Task: estimate the HSE06-D3(BJ)//r2SCAN+rVV10 result for the etch step (*Si)SiF3 + F(g) → *Si• + SiF4(g) (F• breaking the last Si-Si back bond) on mono-H-terminated Si(111), one H per top-layer Si (1.15 nm^2 surface supercell) (remark: not checked against measurements).
Answer: reaction energy at infinite separation of both reactants and products -3.50 eV